First-principles data

Formula  Symmetry  System  Theory  Remark  Result
pair of neutral Ar and Ge atoms in vacuum  -  state: lowest found, energy reference: free atoms  scalar-relativistic CCSD(T)  not checked against measurements  pair potential V(r) at r = 0.9 Å 149.0 eV; pair potential V(r) at r = 1 Å 100.7 eV; pair potential V(r) at r = 1.1 Å 68.04 eV; pair potential V(r) at r = 1.2 Å 45.76 eV; pair potential V(r) at r = 1.3 Å 30.69 eV; pair potential V(r) at r = 1.4 Å 20.61 eV
gas-phase negative ion formation via e⁻ + SnOI2 → SnOI + I⁻  -  -  r2SCAN-D4//ωB97X-D3(BJ)  not checked against measurements  thermochemical threshold at 0 K -1.18 eV
B–F bond scission of BF* to B* + F* over Ir(111)  -  -  r2SCAN+rVV10//rev-vdW-DF2  not checked against measurements  surface reaction energy ΔE, each adsorbate in its own cell 2.08 eV
amorphous InGaZnO4 cooled from the melt at 3 K/ps  -  O atom (bonded to 2 In and 2 Zn; 3.24 Å from the defect) at interstitial H (charge +1; as a hydroxyl; nearest metals Ga at 2.5 Å, Zn at 2.7 Å, Zn at 2.7 Å, In at 2.8 Å and Zn at 2.8 Å)  LAK on r2SCAN geometries  such values missed their lab check; a learned potential made the glass; the sign means little, as η is near 1  ¹⁷O quadrupolar coupling constant C_Q -1.18 MHz
a bilayer of α-In2Se3 (fourfold side up) on α-In2Se3 (fourfold side down) sliding from AbBcA BaCcB to AbBcA CbAaC stacking  -  at -2% biaxial strain, sites lettered from the bottom, anions in capitals  DFT (LDA)  not checked against measurements; a layer's own planes slip at some shifts, so it may keep its form only by symmetry  shear domain wall energy γDW from the Frenkel-Kontorova model 0.718 eV/nm; line energy of a tensile domain wall in the Frenkel-Kontorova model 1.332 eV/nm; tensile domain wall width (Frenkel-Kontorova model) 6.28 nm
SiBr2I2 on Si-terminated NbSi2(10-12)  -  -  detailed balance with unit sticking on optB88-vdW//rev-vdW-DF2  the same calculation in rev-vdW-DF2 missed its lab check on binding energies  log10 of the thermal desorption rate constant k_des in s⁻¹ at 200 °C 9.2; log10 of the thermal desorption rate constant k_des in s⁻¹ at 300 °C 10.6; log10 of the thermal desorption rate constant k_des in s⁻¹ at 400 °C 11.5
O-site N dopant in amorphous InGaZnO (In/Ga/Zn = 5/1/3)  -  oxygen position formerly bound to gallium (1.79 Å), zinc (1.88 Å) and indium (2.10 Å)  hybrid DFT (HSE06)  a learned potential made the glass; not checked against measurements, and a related check on crystals missed; a single hole may be bound too weakly; one site in one model  (+1/0) defect level below the bottom of the conduction band -0.01 eV; (0/-1) defect level below the bottom of the conduction band -0.12 eV; (+1/0) defect level above the top of the valence band 2.07 eV; (0/-1) defect level above the top of the valence band 2.17 eV
the gas-phase reaction B(vinyl)Cl2 → BCl2 + vinyl  -  -  PBE0-D3(BJ)  -  B-C bond length to the leaving ligand in the reactant 1.536 angstrom; total Mayer-Wiberg bond order to the leaving ligand 1.06; relaxed bond stiffness (inverse compliance) of the bond being cleaved 424 N/m; net Bader charge on the leaving group in the reactant -0.63 e; De to unrelaxed fragments 515 kJ/mol
(0001) surface of rhenium carrying 1.0 Br per nm² on the terrace  -  etch step *ReBr + *Br → ReBr2(g) (the Re is an adatom, and takes Br from the terrace), 1.05 nm² slab cell  rev-vdW-DF2//r2SCAN+rVV10  not checked against measurements; a higher saddle may lie on the way  kinetic barrier 0.70 eV; reverse reaction barrier with the products still adsorbed 0.51 eV
the gas-phase reaction BH2OC(CF3)(CHC(CF3)(O)) → BHOC(CF3)(CHC(CF3)(O)) + H  -  -  a collision-limit estimate on CCSD(T)//PBE0-D3(BJ) with Lindemann falloff  not checked against measurements  log10(k_max / s⁻¹) at 300 °C in 100 Pa N2, with k_max an upper bound on the rate constant -0.7
amorphous In-Ga-Zn oxide (In:Ga:Zn = 1:2:1)  -  H atom (no metal; nearest O at 2.44 and 2.65 Å; H at 0.748 Å) at an O vacancy holding two H (charge +1; as H2; the missing O was bonded to 1 In, 1 Ga and 1 Zn; nearest metals Ga at 2.0 Å, Zn at 2.0 Å, In at 2.9 Å, Ga at 3.1 Å and Ga at 3.2 Å)  DFT (r2SCAN)  a learned potential made the glass; this form is never the stable one in HSE06  s contribution to the local spin moment in the PAW sphere 0.011 electrons
H-occupied O vacancy in amorphous In-Ga oxide with In:Ga = 3:1  -  defect charge +1, H bridging Ga and In at 1.62 and 2.01 Å respectively, H to nearest O 2.75 Å  DFT (r2SCAN)  a learned potential made the glass; this method's wavenumbers just missed their lab check  highest harmonic wavenumber of H 1705 1/cm; Bader charge on H -0.45 e
MoCl3* → MoCl2* + Cl* on the Mo/N-terminated β-Mo2N(001) surface  -  -  harmonic transition-state theory on RPBE//rev-vdW-DF2  -  lg(k_fwd/s⁻¹) at 200 °C 12.4; lg(k_fwd/s⁻¹) at 300 °C 12.4; lg(k_fwd/s⁻¹) at 400 °C 12.4; log10 of the reverse rate constant in s⁻¹ at 300 °C, per site at unit coverages 9.3
gas-phase dissociation Zr(NH2)2(NMe2)⁻ → Zr(NH2)(NMe2)⁻ + NH2  -  -  ωB97M-V//ωB97X-D3(BJ)  not checked against measurements  reaction energy for dissociation at 0 K 4.13 eV
bare, unpassivated (0001) surface of the α polymorph of Al2O3  -  Si atom (in I3Si; bonded to 3 I, and to O of the surface) of reacted SiI4 (split into I3Si (on Al and O) and I (on Al)), 0.73 nm⁻² coverage  PBEsol ΔSCF on r2SCAN+rVV10 geometries  not checked against measurements; other products may be lower  silicon 2p3/2 core-electron binding energy shift (ΔCEBE) from Si bonded to 4 I in gaseous SiI4 -1.01 eV
C54-TiSi2  -  H hopping between interstitial positions, path: the lowest for long-range travel along one line  RPBE  not checked against measurements  migration energy 0.38 eV
bare α-quartz SiO2(0001), closed by siloxane bridges  -  reaction Hf(NEtMe)4 → Hf(NEtMe)3* + NEtMe* (dissociative adsorption), in-plane supercell area 1.44 nm²  r2SCAN+rVV10  -  ZPE(TS) − ZPE(adsorbed state) 0.02 eV; zero-point energy correction to the transition-state energy relative to the separated reactants 0.03 eV; zero-point energy correction to the adsorption energy before reaction 0.00 eV
Ni adatom on Ni/Si-terminated fluorite NiSi2(110)  -  unreconstructed surface  PBEsol + transition-state theory with r2SCAN vibrations  the same calculation in r2SCAN missed its lab check on pure metals' adatoms; a lower path may exist; this ideal face wouldn't be stable in equilibrium  log10 D of the defect itself, not weighted by its concentration, in cm²/s at 300 °C across [-110] -16.4
clean TiN(100)  -  reaction Hhfac → hfac* + H* (by O-H scission, with the H going to the surface's N; Hhfac = hexafluoroacetylacetone (enol)), in-plane cell area 1.16 nm²  r2SCAN+rVV10  -  interatomic distance across the newly formed H–N bond in the relaxed product 1.03 angstrom
polar orthorhombic (Pca21) HfO2 with Y on 6.25% of the cation sites and Nb on 6.25% of the cation sites  -  σ = 0, Hf28Y2Nb2O64 SQS (one configuration), monodomain, direction 1 = longest axis, direction 3 = +P defined from the fluorite structure  DFT (PBEsol)  not checked against measurements  e33 -1.38 C m⁻²; e31 -1.67 C m⁻²; e32 -1.46 C m⁻²; e15 -0.24 C m⁻²; e24 0.73 C m⁻²
Ni_6 on Si(111) terminated with 1 ML CH3, counted as one CH3 per top Si atom  -  lowest-energy flat-lying configuration  r2SCAN+rVV10  may include a change of the surface itself; an atom lies within the surface; the flat form isn't level  shortest intracluster Ni–Ni distance 2.54 angstrom; shortest adsorbate–H(surface) distance 1.72 angstrom; net Bader charge of the cluster -1.88 e; cluster net spin magnetic moment from Hirshfeld analysis 0.0 Bohr magnetons; E_adh, frozen free-cluster reference (positive = bound) 14.75 eV
MoO2I on Mo(110) with 8.9 preadsorbed C atoms per nm²  -  slab cell with a surface area of 1.12 nm²  r2SCAN+rVV10//rev-vdW-DF2  the same calculation in rev-vdW-DF2 missed its lab check on clean surfaces; the surface itself rearranges; the layer rearranges into a higher form than its reference, and a lower one may exist; the layer has a lower arrangement that the search missed; may include a further rebuilding of the surface  adsorption energy E_ads (negative = bound) -6.39 eV
[Cr(H2O)6]³⁺(aq) + C3H4N2(aq) ⇌ [Cr(C3H4N2)(H2O)5]³⁺(aq) + H2O  -  ligand, in any protonation state: imidazole  ωB97M-V/SMD//B3LYP-D4 with no outer waters  this method missed its lab check; the method's mean absolute error on like measurements is 8.1 log units  lg K for complex formation at 25 °C 6.6; standard free energy of reaction (ΔG°_r, 25 °C) -37.9 kJ/mol
hexagonal gallium nitride (GaN)  P6_3mc  substitutional Ge on the Ga site at the (11-20) prismatic stacking fault, displacement vector 1/2[1-101], charge state +1  DFT (r2SCAN)  not checked against measurements  segregation energy at the site closest to the fault plane (negative = bound) 0.039 eV; ΔE_seg (most favorable site near the fault, negative = segregation favored) -0.121 eV
isolated slab with 6 metal-atom layers built from bulk P21/c ZrO2 in the (001) orientation  -  27 Å² surface cell, 2 NH3 added to each of the top and bottom faces  r2SCAN+rVV10  not checked against measurements  surface stress fxx (x along the 5.13 Å cell edge, tensile > 0) -0.79 N/m; diagonal component of the surface stress tensor perpendicular to the 5.13 Å lattice vector (tension taken as positive) -0.90 N/m; unsigned shear surface stress along the cell's 5.13 Å side 0.10 N/m
wurtzite AlN with 16.7% Zn and 16.7% Hf on the cation sublattice  -  single-domain (0001) epitaxial film, -2% biaxial strain, alloy modeled by one Al32Zn8Hf8N48 SQS  DFT (LDA)  not checked against measurements  e33 1.81 C m⁻²; e31 -0.76 C m⁻²; e15 -0.50 C m⁻²; e31,f -1.56 C m⁻²
MoO2Br2* → MoOBr2* + O* on the Si-terminated (10-11) surface of hexagonal MoSi2  -  -  harmonic transition-state theory on RPBE//rev-vdW-DF2  -  lg(k_fwd/s⁻¹) at 200 °C 6.1; lg(k_fwd/s⁻¹) at 300 °C 7.4; lg(k_fwd/s⁻¹) at 400 °C 8.2; log10 of the reverse rate constant in s⁻¹ at 300 °C, per site at unit coverages 2.5; reactive sticking coefficient at 300 °C (log10) 0.0
decomposition PtF6* → PtF5* + F* over Si-terminated PtSi(011), indexed with b < a < c  -  -  harmonic transition-state theory on rev-vdW-DF2  this method missed its lab check on barriers; it probably has a faster way to split; further bonds break past the saddle  lg(k_fwd/s⁻¹) at 200 °C 12.8; lg(k_fwd/s⁻¹) at 300 °C 12.8; lg(k_fwd/s⁻¹) at 400 °C 12.9; log10 of the reverse rate constant in s⁻¹ at 300 °C, per site at unit coverages -9.8; reactive sticking coefficient at 300 °C (log10) 0.0
amorphous In-Zn-O with In:Zn = 1:1  -  O atom (bonded to 1 In and 2 Zn at 1.93 to 2.04 Å), quenched structure 4, no defects  HSE06 on r2SCAN geometries  such values missed their lab check; a learned potential made the glass  ¹⁷O quadrupolar coupling constant C_Q 4.19 MHz
SiHOC(CF3)(CHC(CF3)(O)) adsorbed on Rh(211)  -  -  rev-vdW-DF2  some starts fell apart, so it may be short-lived  q_Bader(ads) 0.00 e; ΔWF on adsorption, 1.78 nm² per adsorbate 0.22 eV; largest harmonic frequency of the adsorbed species 3095 1/cm
TaSi2  P6222  dissolved Mg, rich limits set by the pure elements or spontaneous vacancies, ignoring other compounds  PBEsol on r2SCAN geometries  not checked against measurements  equilibrium Ea for interstitial diffusion from the ground-state site, Ta-rich 5.72 eV; equilibrium Ea for interstitial diffusion from the ground-state site, Si-rich 5.45 eV
gas-phase reaction W(NtBu)2(OH)2 → W(NtBu)2(OH) + OH  -  -  r2SCAN-D4//PBE0-D3(BJ)  not checked against measurements  bond-breaking enthalpy at 298 K 468.8 kJ/mol